Computed values

When Ni5SiAs (P4/mmm) (+0.5% uniaxial strain along [001]) is calculated with r2SCAN (remark: without LO-TO splitting), the highest Γ-point phonon frequency is 328 cm^-1.
We ran PBEsol on rhombohedral NaGaO2 (R-3m) (+1% biaxial strain in the (0001) plane) (remark: without LO-TO splitting) and found that its highest Γ-point phonon frequency is 543 cm^-1.
We ran PBEsol on orthorhombic Ca4TeSeF4 (Cmmm) (+1% biaxial strain in the (001) plane) (remark: without LO-TO splitting) and found that its highest Γ-point phonon frequency is 371 cm^-1.
When hexagonal Zr2Se (P63/mmc) is calculated with PET-MAD-S 1.6 (machine-learned potential) (remark: without LO-TO splitting), the highest Γ-point phonon frequency is 229 cm^-1.
When orthorhombic WMo3 (Immm) (on the lattice of TiMo3) is calculated with HSE03 (remark: without LO-TO splitting), the highest Γ-point phonon frequency is 278 cm^-1.
When Lu2Y2GaN5 (R-3m) is calculated with PBEsol (remark: without LO-TO splitting), the highest Γ-point phonon frequency is 586 cm^-1.
When tetragonal KLiMgTe2 (I-4m2) is calculated with PBEsol (remark: without LO-TO splitting), the highest Γ-point phonon frequency is 324 cm^-1.
When Hf2TiS4Se2 (P3m1) is calculated with rVV10 (remark: without LO-TO splitting), the highest Γ-point phonon frequency is 318 cm^-1.
When monoclinic In2C3 (C2/m) is calculated with optPBE-vdW (remark: without LO-TO splitting), the highest Γ-point phonon frequency is 1690 cm^-1.
When rhombohedral Ga5P2As2Sb (R3m) (+1% biaxial strain in the (10-10) plane) is calculated with PBEsol (remark: without LO-TO splitting), the highest Γ-point phonon frequency is 351 cm^-1.
When trigonal PtSn2S3Se3 (P3m1) is calculated with r2SCAN+rVV10 (remark: without LO-TO splitting), the highest Γ-point phonon frequency is 336 cm^-1.
When M'-type GdTaO4 (+4.5% shear strain between [010] and [100]) is calculated with r2SCAN (remark: without LO-TO splitting), the highest Γ-point phonon frequency is 810 cm^-1.
When orthorhombic Ti3N (Cmmm) is calculated with r2SCAN (remark: without LO-TO splitting), the highest Γ-point phonon frequency is 684 cm^-1.
We ran PBEsol on trigonal Cd8SSe7 (P3m1) (remark: without LO-TO splitting) and found that its highest Γ-point phonon frequency is 276 cm^-1.
We ran MACE-MPA-0 (machine-learned potential) on MgCdCu2 (Fm-3m) (remark: without LO-TO splitting) and found that its highest Γ-point phonon frequency is 228 cm^-1.
We ran r2SCAN on tetragonal Mo3Au2 (I4/mmm) (on the lattice of Ta3Au2) (remark: without LO-TO splitting) and found that its highest Γ-point phonon frequency is 254 cm^-1.
When cubic PtPd3 (Pm-3m) (on the lattice of PtNi3) is calculated with PET-OMat-S (machine-learned potential) (remark: without LO-TO splitting), the highest Γ-point phonon frequency is 350 cm^-1.
We ran HSE06 on cubic Mg4TeSe3 (Pm-3m) (-1% biaxial strain in the (111) plane) (remark: without LO-TO splitting) and found that its highest Γ-point phonon frequency is 279 cm^-1.
When trigonal TaZrVN3 (P3) is calculated with PET-OMat-S (machine-learned potential) (remark: without LO-TO splitting), the highest Γ-point phonon frequency is 665 cm^-1.
When cubic ReO3 is calculated with PBEsol (remark: without LO-TO splitting), the highest Γ-point phonon frequency is 716 cm^-1.
When Ta2RuNi (P4/mmm) is calculated with PET-OMat-S (machine-learned potential) (remark: without LO-TO splitting), the highest Γ-point phonon frequency is 210 cm^-1.
We ran PBEsol on tetragonal BaCaMg (I4mm) (+2% biaxial strain in the (110) plane) (remark: without LO-TO splitting) and found that its highest Γ-point phonon frequency is 182 cm^-1.
We ran r2SCAN+D3(BJ) on As2SSe2 (R-3m) (+3% biaxial strain in the (0001) plane, other dimensions held) (remark: without LO-TO splitting) and found that its highest Γ-point phonon frequency is 254 cm^-1.
When orthorhombic NaTl3Br4 (Cmmm) is calculated with r2SCAN (remark: without LO-TO splitting), the highest Γ-point phonon frequency is 114 cm^-1.
We ran PBEsol on tetragonal HfSn3O8 (P-4m2) (-1.5% uniaxial strain along [001], other dimensions held) (remark: without LO-TO splitting) and found that its highest Γ-point phonon frequency is 748 cm^-1.
We ran r2SCAN on cubic Ni3Sb (Pm-3m) (remark: without LO-TO splitting) and found that its highest Γ-point phonon frequency is 250 cm^-1.
We ran MACE-MPA-0+D3(BJ) (machine-learned potential) on triclinic CuAgS4O10 (P-1) (on the lattice of CuAgSe4O10) (remark: without LO-TO splitting) and found that its highest Γ-point phonon frequency is 938 cm^-1.
When hexagonal Pd2CdZn6 (P-62m) is calculated with MACE-MPA-0 (machine-learned potential) (remark: without LO-TO splitting), the highest Γ-point phonon frequency is 186 cm^-1.
We ran MACE-MPA-0 (machine-learned potential) on orthorhombic Ba2Zn3S5 (Cmmm) (remark: without LO-TO splitting) and found that its highest Γ-point phonon frequency is 302 cm^-1.
We ran EAM (force field) on A15 Mo3Al (remark: without LO-TO splitting) and found that its highest Γ-point phonon frequency is 324 cm^-1.
When tetragonal CaSeO4 (I41/amd) is calculated with r2SCAN (remark: without LO-TO splitting), the highest Γ-point phonon frequency is 895 cm^-1.
When trigonal Zn6S3Se2Te (P3m1) (+0.75% biaxial strain in the (0001) plane) is calculated with r2SCAN (remark: without LO-TO splitting), the highest Γ-point phonon frequency is 329 cm^-1.